When wurtzite AlN with In on 12.5% of the cation sites and Gd on 12.5% of the cation sites (stress-free, one quasi-random Al36In6Gd6N48 cell, uniform polarization reversal through the layered hexagonal structure) is calculated with HSE06 on r2SCAN+rVV10 geometries (remark: not checked against measurements), the ferroelectric switching barrier is 272.3 meV per formula unit.